DFT results

With HSE06 on r2SCAN geometries, we obtain for germanium (Fd-3m) (under uniaxial strain perpendicular to (100), in-plane lattice parameters fixed) (remark: not checked against measurements; a rough estimate, from a coarse k-mesh) an ideal strength in uniaxial strain (estimated at r2SCAN's peak strain) of 18.3 GPa.
Calculations on *Al(C2H5)(CH3) → *Al(CH3) + *C2H5 on the Al-terminated (110) facet of Al3Ta with rev-vdW-DF2 (remark: this method missed its lab check; the top lies below the separated reactants or products) yield an activation barrier from the adsorbed reactant of 0.08 eV.
Calculations on AlMe3 adsorbed on hydroxylated α-Al2O3(0001), with 15.3 bridging OH per nm² (molecular adsorption, coverage 0.73 nm⁻²) with r2SCAN+rVV10 yield a shortest bond from adsorbate Al to surface O of 1.93 Å and a largest change in Al-C bond length on adsorption of 0.046 Å.
With r2SCAN ΔSCF on r2SCAN+rVV10 geometries, we obtain for a C atom (bonded to F and 2 C, and to Mo of the surface) of intact adsorbed hexafluorobutadiene on bare Mo(110) (coverage 0.89 per nm²) (remark: its lab check passed, but had no case like this; at best metastable, as a reacted form is lower) a core-level C 1s binding energy (from the Fermi level, calibrated to one measured line) of 285.98 eV.
With a collision-limit estimate on r2SCAN-D4//PBE0-D3(BJ), we obtain for the gas-phase reaction GeH2F2 → GeH2F + F (remark: not checked against measurements) a log10 of an upper bound on the high-pressure rate constant in s⁻¹ (200 °C) of -41.1, a log10 of an upper bound on the high-pressure rate constant in s⁻¹ (300 °C) of -30.9 and a log10 of an upper bound on the high-pressure rate constant in s⁻¹ (400 °C) of -23.7.
Calculations on an O atom (bonded to 1 Ga and 3 Zn; 3.70 Å from the defect) at interstitial H (charge -1; as a hydroxyl; nearest metals Ga at 2.4 Å, Zn at 2.5 Å, Zn at 2.6 Å, Ga at 2.8 Å and Ga at 3.0 Å) in amorphous indium gallium zinc oxide with an atomic ratio of In:Ga:Zn = 1:1:4 with DFT (r2SCAN) (remark: not checked against measurements; a learned potential made the glass; it may ionize in a larger cell; metals trap two of the electrons, and in HSE06 such forms are almost never as stable as charge +1; without the cell's charged background, about 0.2 eV higher per unit of positive charge; with the core hole its sign may differ) yield an initial-state O 1s binding-energy shift (relative to its element's mean in the defect-free film) of 0.08 eV and an initial-state O 1s binding-energy shift (relative to the same atom without the defect) of -0.18 eV.
With rev-vdW-DF2//r2SCAN+rVV10, we obtain for bis(cyclopentadienyl)dimethylhafnium adsorbed on a full inhibitor layer of acetic acid (bound by AcOH + OH* → C2H3O2* + H2O; 3.4 per nm²) on amorphous SiO2 with 4.1 OH per nm² (1.45 nm² cell) (remark: not checked against measurements; one patch of a glass that a learned potential made; the slab has a lower form) a molecular adsorption energy (negative if bound) of -0.69 eV.
With ωB97M-V//r2SCAN+rVV10, we obtain for the etch reaction MgF2(s) + 2 CO(g) → MgF2(CO)2(g) of crystalline MgF2 (P42/mnm) (remark: only r2SCAN+rVV10 has a lab check's verdict) an overall reaction energy per atom removed of 3.41 eV.
With r2SCAN on r2SCAN+rVV10 geometries, we obtain for a surface Zn atom (bonded to 3 O, and to N of the adsorbate; 1.6 Å below the adsorbate-free surface's top heavy atom) beside reacted ZrCp(NMe2)3 (split into C9H17N2Zr (on O and Zn) and C2H6N (on Ga)) on bare, unpassivated amorphous InGaZnO4 (coverage = 0.86/nm2) (remark: one small patch, and a learned potential made the glass; other products may be lower) a Bader charge of Zn (ground state) of 1.26 e and a Bader charge of Zn (with the core hole, counting its charge) of 1.84 e.
With transition-state theory on HSE06-D3(BJ)//r2SCAN+rVV10, we obtain for the reaction BuSH → SBu* + H* (by S-H scission; BuSH = butanethiol) on a-Ta2O5 slab with 4.7 surface OH per nm² (supercell area 1.27 nm², p_gas = 10 Pa) (remark: r2SCAN+rVV10 missed its lab check on sticking probabilities; one patch of a glass that a learned potential made; the product can fall back, so it assumes a further step that takes 1 s; the slab has a lower form; with estimated vibrations) a log10 of the net rate per site in s⁻¹, ignoring competing reactions (150 °C) of -6.0, a log10 of the net rate per site in s⁻¹, ignoring competing reactions (250 °C) of -6.7, a log10 of the net rate per site in s⁻¹, ignoring competing reactions (350 °C) of -8.0 and a log10 of the net rate per site in s⁻¹, ignoring competing reactions (450 °C) of -8.9.
Calculations on Zr(OH)4(H2O)2 + C3H4O4 = Zr(C3H2O4)(OH)2(H2O)4 (aqueous) (ligand, in any protonation state: malonate) with ωB97M-V/SMD//B3LYP-D4 with 12 explicit outer waters (remark: not checked against measurements, and ωB97M-V/SMD's mean absolute error on binding constants is 1.8 log units) yield a log10 of the equilibrium constant at 25 °C of 10.1 and a standard Gibbs energy of reaction at 25 °C of -57.4 kJ/mol.
With r2SCAN+rVV10, we obtain for the reaction O(surface) + Cl2(g) → 2 Cl(surface) + 1/2 O2(g) on surface of amorphous HfO2, initially clean, on which O atoms at an areal density of 2.5 nm⁻² have each been replaced with 2 Cl (1.20 nm^2 surface supercell) (remark: not checked against measurements; a rebuilt layer, which a real surface needn't reach; one patch of a glass that a learned potential made) a mean reaction energy (from zero up to this coverage) of -1.50 eV.
With DFT (r2SCAN), we obtain for an O atom (bonded to 2 In and 1 Ga; 3.23 Å from the defect) at interstitial H (charge +1; as a hydroxyl; nearest metals In at 2.6 Å, In at 2.7 Å, In at 2.7 Å, In at 3.0 Å and Ga at 3.0 Å) in amorphous In-Ga-O with In:Ga = 1:1 (remark: not checked against measurements; a learned potential made the glass; includes a lasting rearrangement of the glass; without the cell's charged background, about 0.2 eV higher per unit of positive charge; with the core hole its sign may differ) an initial-state O 1s binding-energy shift (relative to its element's mean in the defect-free film) of 0.30 eV and an initial-state O 1s binding-energy shift (relative to the same atom without the defect) of -0.09 eV.
With transition-state theory on HSE06-D3(BJ)//r2SCAN+rVV10, we obtain for the reaction Mo(C6H6)* + H2 → Mo(H2)* + C6H6 (with the co-reactant's H-H bond parted) on amorphous Si3N4 with 4.3 NH2 and 4.3 NH per nm², carrying the product of Mo(C6H6)2 → Mo(C6H6)* + C6H6 (1.16 nm² cell, gas at 10 Pa) (remark: not checked against measurements; a higher saddle may lie on the way; a lower path may exist; a structure isn't fully relaxed; includes a rearrangement of the surface; its edge-sharing tetrahedra may be unusually reactive; its electronic state is in doubt; one patch of a glass that a learned potential made; the adsorbed molecule has a nearly broken bond; the adsorbed product is no minimum; the precursor's own reaction is doubtful; the products lie above the transition state; the saddle may be that of another motion; the slab has a lower form; with estimated vibrations) a log10 of the net rate per site in s⁻¹, ignoring competing reactions (150 °C) of -21.8, a log10 of the net rate per site in s⁻¹, ignoring competing reactions (250 °C) of -17.1, a log10 of the net rate per site in s⁻¹, ignoring competing reactions (350 °C) of -14.0 and a log10 of the net rate per site in s⁻¹, ignoring competing reactions (450 °C) of -11.8.
Calculations on an adlayer of iPr-dad on Co(0001) (1.33 nm² cell, iPr-dad: 1,4-diisopropyl-1,4-diazabutadiene) with optB88-vdW//rev-vdW-DF2 (remark: not checked against measurements; a forced packing, past saturation) yield a mean adsorption energy per adsorbate (negative if bound) (3.0 per nm²) of -0.63 eV.
Calculations on the loss of one H atom from adsorbed NHNH to the W(110) surface, leaving NHN* and H* with harmonic transition-state theory on r2SCAN+rVV10//rev-vdW-DF2 (remark: the same calculation in rev-vdW-DF2 missed its lab check on barriers) yield a log10 of the forward rate constant in s⁻¹ (200 °C) of 2.2, a log10 of the forward rate constant in s⁻¹ (300 °C) of 4.2, a log10 of the forward rate constant in s⁻¹ (400 °C) of 5.6, a log10 of the backward rate constant in s⁻¹ (300 °C, per site at unit coverages) of -2.4 and a log10 of the reaction probability per collision from the gas (300 °C) of 0.0.
Calculations on the band of the antisymmetric stretch of H bonded to two Si (one mode per cell) at the reacting site after the step Si2H6(g) → Si2H5* + H* (at the two atoms of one dimer (bare Si and bare Si)) on clean, 2×1-reconstructed (001) face of silicon (supercell cross-section 2.4 nm²) with r2SCAN+rVV10 (remark: the product may have lower forms) yield a harmonic wavenumber of 1786 cm-1 and a harmonic wavenumber with D in place of H of 1278 cm-1.
With rev-vdW-DF2, we obtain for cyclo[C(C(C)(CH3))CHCC(CH2)CHCH]* → cyclo[C(C(C)(CH3))CCC(CH2)CHCH]* + H* on Ru(0001) a C-H distance in the transition state (breaking bond) of 1.49 Å, a magnitude of the transition state's imaginary frequency (rigid slab) of 765 cm-1, a net Bader charge on the adsorbate in the transition state of -1.09 e and a zero-point correction to the forward barrier of -0.09 eV.
With transition-state theory on rev-vdW-DF2//r2SCAN+rVV10, we obtain for the reaction [C2H2N3]* + HfCl4 → Cl* + [C2H2N3]HfCl3* at a full inhibitor layer of 1,2,4-triazole (bound by triazole → C2H2N3* + ½ H2; 5.4 per nm²) on clean Cu(111) surface (supercell area 1.48 nm², p_gas = 10 Pa) (remark: not checked against measurements; from a constrained structure, not a true saddle; the product can fall back, so it assumes a further step that takes 1 s; the top may be a constrained point on the way into the layer; with estimated vibrations) a log10 of the net rate per site in s⁻¹, ignoring competing reactions (150 °C) of -7.3, a log10 of the net rate per site in s⁻¹, ignoring competing reactions (250 °C) of -5.8 and a log10 of the net rate per site in s⁻¹, ignoring competing reactions (350 °C) of -6.0.
With r2SCAN-D4//ωB97X-D3(BJ), we obtain for the gas-phase ion-pair dissociation e⁻ + GeHF2 → GeF2⁺ + H⁻ + e⁻ (remark: not checked against measurements) a thermochemical threshold energy at 0 K of 11.84 eV.
With r2SCAN + harmonic transition-state theory, we obtain for defect-free O site near the all-amorphous interface of HfO2 on In2O3 (0.5 Å into the amorphous In2O3 from interface 2, total charge +1, reaction: O-H → H on another O, sought towards the channel's middle) (remark: one path at one site in one model; only H's modes are counted; no tunnelling; not checked against measurements) a kinetic isotope effect on the forward rate, hydrogen over deuterium (at 125 °C) of 3.6 and a kinetic isotope effect on the forward rate, hydrogen over deuterium (at 400 °C) of 2.3.
Calculations on the gas-phase dissociative ionization e⁻ + InMe(SiH3) → In(SiH3)⁺ + CH3 + 2 e⁻ with B2GP-PLYP-D3(BJ)//ωB97X-D3(BJ) (remark: not checked against measurements) yield a thermochemical threshold energy at 0 K of 8.24 eV.
With harmonic transition-state theory on rev-vdW-DF2, we obtain for the reaction Mo(Cp)* + H* → Mo* + CpH* on Si-terminated tetragonal MoSi2(112) (remark: this method missed its lab check on barriers; the saddle is only one stage's, and another may be higher; a much lower path may exist; DFT didn't follow the whole path) a log10 of the forward rate constant in s⁻¹ (200 °C, per site at unit coverages) of -17.3, a log10 of the forward rate constant in s⁻¹ (300 °C, per site at unit coverages) of -12.1, a log10 of the forward rate constant in s⁻¹ (400 °C, per site at unit coverages) of -8.4 and a log10 of the backward rate constant in s⁻¹ (300 °C, per site at unit coverages) of 7.3.
With ωB97M-V//ωB97X-D3(BJ), we obtain for the dissociation of WO2F into WO2 and F in the gas phase (remark: not checked against measurements; spin-contaminated) a bond dissociation energy at 0 K of 6.25 eV.
With ωB97M-V//ωB97X-D3(BJ), we obtain for loss of H⁻ from gaseous CH2CN⁻ to give CHCN (parent molecule: cyanomethyl radical) (remark: not checked against measurements) a dissociation energy at 0 K of 5.18 eV.
With r2SCAN ΔSCF on r2SCAN+rVV10 geometries, we obtain for a surface Ti atom (bonded to 5 N, and to O of the adsorbate; 0.2 Å above the adsorbate-free surface's top heavy atom) beside intact adsorbed OH on clean TiN(100) (coverage = 0.86/nm2) (remark: its lab check passed, but had no case like this; its calibration, in a metal, may not carry over) a core-level Ti 2p3/2 binding energy (from the Fermi level, calibrated to one measured line) of 455.58 eV.
With HSE06 ΔSCF on r2SCAN geometries, we obtain for an In atom (with a share of the trapped electrons; neighbours O at 2.13, 2.18, 2.21, 2.22 and 2.62 Å; nearest metal In at 2.93 Å; 2.56 Å from the defect) at interstitial H (charge -1; as a hydroxyl; nearest metals Zn at 2.5 Å, In at 2.6 Å, In at 2.7 Å, Zn at 2.8 Å and In at 2.8 Å) in amorphous In-Zn-O with In:Zn = 1:1 (remark: not checked against measurements; a learned potential made the glass; it may ionize in a larger cell; metals trap two of the electrons, and in HSE06 such forms are almost never as stable as charge +1; includes a lasting rearrangement of the glass; without the cell's charged background, about 0.2 eV higher per unit of positive charge) a core-level In 3d binding-energy shift (relative to its element's mean in the defect-free film) of -0.41 eV.
Calculations on cation-substituted wurtzite AlN with 25 Mg and 25 Hf atoms per 100 cation sites and all dopants in every other cation layer perpendicular to the c axis (σ = 0, Al24Mg12Hf12N48 supercell) with DFT (r2SCAN) (remark: not checked against measurements) yield a lattice constant a of 3.297 Å and a lattice constant c of 5.157 Å.
Calculations on a Si atom (in Cl2Si; bonded to 2 Cl, and to 3 Ir of the surface) of reacted Si2Cl6 (split into Cl2Si (on Ir), Cl3Si (on Ir) and Cl (on Ir)) on clean Ir(111) surface (coverage = 0.98/nm2) with RPBE ΔSCF on r2SCAN+rVV10 geometries (remark: its lab check passed, but had no case like this; other products may be lower) yield a core-level Si 2p3/2 binding energy (from the Fermi level, calibrated to one measured line) of 100.43 eV.
Calculations on NH2NH/Rh(111) with 1.9 acac nm⁻² preadsorbed (1.57 nm² cell, acac: acetylacetonate) with rev-vdW-DF2 (remark: this method missed its lab check on clean surfaces) yield a formation energy (against NH3(g) and H2(g)) of 0.39 eV.
With r2SCAN+rVV10, we obtain for polar orthorhombic (Pca21) HfO2 with Si on 6.25% of the cation sites ((111) film at 0% biaxial strain, one quasi-random Hf30Si2O64 cell, uniform polarization reversal with oxygen crossing the cation planes, through Pbcm) (remark: not checked against measurements) a switching barrier of 194.6 meV per formula unit, an energy of the reversed state relative to the start, with the dopants left in place of 0.1 meV per formula unit, a spontaneous polarization (half the charge switched along c) of 81.0 μC/cm² and a spontaneous polarization (normal to the film) of 47.5 μC/cm².
With r2SCAN+rVV10, we obtain for a periodic (101) heterostructure of rutile-structured TiO2 and HfO2 (2 cation layers alternating with 1, no applied stress, P21/c space group) (remark: not checked against measurements; the rutile cell can't hold a distortion that may lower it) a share of O in the valence band edge of 0.98 and a share of Ti in the conduction band edge of 0.94.